First-principles data

Q: What does scalar-relativistic ωB97M-V give for a single gas-phase pair of neutral C and K atoms (ΔE = E_pair − ΣE_atom, lowest electronic state identified) (remark: not checked against measurements)?
A: The E_int at R = 0.1 Å is 8559.9 eV, the E_int at R = 0.125 Å is 6025.3 eV, the E_int at R = 0.15 Å is 4465.3 eV, the E_int at R = 0.2 Å is 2683.2 eV, the E_int at R = 0.25 Å is 1714.6 eV and the E_int at R = 0.3 Å is 1141.9 eV.

Task: estimate the scalar-relativistic PBE0 result for a single gas-phase pair of neutral K and Zn atoms (ΔE = E_pair − ΣE_atom, lowest electronic state identified) (remark: not checked against measurements).
Answer: E_int at R = 0.5 Å 1087.7 eV, E_int at R = 0.6 Å 578.4 eV, E_int at R = 0.7 Å 327.5 eV, E_int at R = 0.8 Å 199.9 eV, E_int at R = 0.9 Å 129.0 eV and E_int at R = 1 Å 85.73 eV